Simulation summary

Task: estimate the r2SCAN+rVV10 result for PdSe2 on PtSe2.
Answer: binding energy Eb 15.60 meV/Å^2, interfacial distance 3.262 Å and dipole-induced potential step at the interface -0.035 eV

Q: What does r2SCAN with HSE06 band edges give for Y5Sn3 deposited on indium phosphide (100) (remark: this method failed its lab check)?
A: The Schottky barrier height for electrons is 0.17 eV and the Schottky barrier height for holes is 1.17 eV.

Q: What does r2SCAN with HSE06 band edges give for scandium monoselenide deposited on diamond(110) (remark: this method failed its lab check)?
A: The Schottky barrier height for electrons is 4.31 eV and the Schottky barrier height for holes is 0.99 eV.

Q: What does r2SCAN+rVV10 give for the beryllium oxide (0001)A/yttrium orthoferrite (110) interface?
A: The interfacial work of separation is 2.53 J m-2, the smallest cross-interface atomic separation is 1.57 Å and the interfacial dipole shift is -0.32 eV.